Computed values

At the r²SCAN with a full core hole level, an O atom (neighbours Ga at 1.83 Å (which has 4 O), In at 2.19 Å (6 O), In at 2.21 Å (6 O)) in a-InGaZnO4 at a low density of 5.53 g/cm³ (sample from quench run 3, no defects, structurally rearranged to lower energy, line broadening of 1 eV, absolute energy scale set by the measured peak of ZnO) (remark: such values missed their lab check; a learned potential made the glass) shows an O K-edge absorption onset at a cross section of 0.25 Mb of 531.45 eV, an absorption-weighted mean photon energy ⟨E⟩ at the O K edge from 528 to 548 eV of 538.22 eV, an E_peak (O K-edge XAS, peak 1 of 2) of 533.5 eV and an absorption peak position E_peak at the O K edge (peak 2 of 2) of 538.8 eV.